Calculated properties

HISS gives a Ga vacancy with added H near the interface of amorphous SiO2 on β-Ga2O3(-201) (2.5 Å into the β-Ga2O3 from interface 1) (remark: one site in one model; shallow levels aren't counted; includes a wider rearrangement of the stack) a favored defect charge state with the Fermi level at EV of β-Ga₂O₃ of 2 e and a stable charge state q for EF at conduction-band minimum of β-Ga₂O₃ of -2 e.
HISS predicts that an O vacancy with added 2 H near the interface of amorphous Al2O3 on β-Ga2O3(-201) (0.7 Å into the amorphous Al2O3 from interface 2) (remark: one site in one model; shallow levels aren't counted; the passivant doesn't stay bonded at the defect; its depth differs with its charge) has a favored defect charge state with the Fermi level at EV of β-Ga₂O₃ of 4 e and a stable charge state q for EF at conduction-band minimum of β-Ga₂O₃ of 2 e.